Simulation summary

We ran transition-state theory on RPBE with PBEsol's prefactor on a single V adatom on Rh(110) (remark: the same calculation in r2SCAN+rVV10 missed its lab check on barriers; the adatom is metastable, as it's lower once it enters or rearranges the surface; functionals disagree on its spin) and found that its rate per path of hopping in the easiest direction (25 °C) is 1.5e+10 s⁻¹ and its rate per path of hopping in the easiest direction (100 °C) is 3.8e+10 s⁻¹.
When a P adatom on Al(111) is calculated with transition-state theory on RPBE with r2SCAN+rVV10's prefactor (remark: the same calculation in r2SCAN+rVV10 missed its lab check on barriers), the rate per path of hopping in the easiest direction (25 °C) is 3e+06 s⁻¹, the rate per path of hopping in the easiest direction (100 °C) is 5.4e+07 s⁻¹, the rate per path of hopping in the easiest direction (250 °C) is 1.5e+09 s⁻¹ and the rate per path of hopping in the easiest direction (400 °C) is 9.6e+09 s⁻¹.
We ran transition-state theory on r2SCAN+rVV10 on a single Ni adatom on bare TiC(100) (remark: this method missed its lab check on barriers; only a scale, as the barrier is under 3 kT) and found that its rate per path of hopping in the easiest direction (400 °C) is 3e+11 s⁻¹.
When a Pb adatom on W(110) is calculated with transition-state theory on RPBE with r2SCAN+rVV10's prefactor (remark: the same calculation in r2SCAN+rVV10 missed its lab check on barriers), the rate per path of hopping in the easiest direction (25 °C) is 3.8e+07 s⁻¹, the rate per path of hopping in the easiest direction (100 °C) is 3.1e+08 s⁻¹, the rate per path of hopping in the easiest direction (250 °C) is 3.4e+09 s⁻¹ and the rate per path of hopping in the easiest direction (400 °C) is 1.3e+10 s⁻¹.
When a single Ru adatom on Cu(111) with Cr in a quarter of its top layer is calculated with transition-state theory on PBEsol (remark: not checked against measurements; the search for paths was incomplete; a lower route may have been missed; the program warned about an electronic state; functionals disagree on its spin; the added element's arrangement is assumed), the rate per path of hopping in the easiest direction (25 °C) is 7.4e-05 s⁻¹, the rate per path of hopping in the easiest direction (100 °C) is 0.14 s⁻¹, the rate per path of hopping in the easiest direction (250 °C) is 800 s⁻¹ and the rate per path of hopping in the easiest direction (400 °C) is 96000 s⁻¹.
We ran transition-state theory on RPBE with r2SCAN+rVV10's prefactor on a Ge adatom on Mg(0001) (remark: the same calculation in r2SCAN+rVV10 missed its lab check on barriers; only a scale, as the barrier is under 3 kT) and found that its rate per path of hopping in the easiest direction (100 °C) is 1.6e+11 s⁻¹, its rate per path of hopping in the easiest direction (250 °C) is 3.5e+11 s⁻¹ and its rate per path of hopping in the easiest direction (400 °C) is 5.5e+11 s⁻¹.
We ran transition-state theory on PBEsol on a single Bi adatom on Zr(0001) (remark: the same calculation in r2SCAN+rVV10 missed its lab check on barriers) and found that its rate per path of hopping in the easiest direction (25 °C) is 6.1e+10 s⁻¹.
When Ga_1 on clean MgO(100) is calculated with transition-state theory on r2SCAN+rVV10 (remark: this method missed its lab check on barriers), the rate per path of hopping in the easiest direction (25 °C) is 1.5e+10 s⁻¹ and the rate per path of hopping in the easiest direction (100 °C) is 3.6e+10 s⁻¹.